formula & symmetry & case & functional & cell volume per atom [Å³ per atom] \\
\hline
monoclinic In$_3$GaAlAs$_5$ & Cm, No. 8 & at 4 GPa & HSE & 24.7 \\